crystal & symmetry & system & functional & result \\
\hline
In₂AlN₂P & Pm & As substituting for P (next to 4 In), 1 in 4 & HSE06 & electronic DOS in a window of about ±0.4 eV centered on the Fermi energy 0.036 states/eV per atom \\
BeCdSn2As4 & I-42m & - & HSE06 & calculated bandgap 0.63 eV \\
TaNi₃ & P6₃/mmc & Mo substituting for Ta, 1 in 6 & r²SCAN & cell parameter a 5.074 angstrom; cell parameter along the c axis 4.274 angstrom; average nearest-neighbor distance at the 12-coordinate dopant site 2.555 angstrom; relative variation of the volume per atom -0.542 % \\
LaSc₃Al₈ & Cm & Mg substituting for Sc (next to 12 Al, 3 La and 1 Sc), 1 in 9 & GGA-PBEsol & electronic DOS in a window of about ±0.4 eV centered on the Fermi energy 0.573 states/eV per atom \\